DFT results

PET-OMat-S (machine-learned potential) run on ordered In₀.₂₅Ga₀.₂₅Al₀.₅P in No. 8 finished: energy relative to the Pm order with 62% unlike pairs = 1.525 meV/atom